First-principles data

| Compound | Space group | Functional | Energy of mixing from AlN and InN in the P42/mnm structure [meV/atom] |
|---|---|---|---|
| InAlN$_2$ | No. 65 | r2SCAN+D3(BJ) | 46.35 |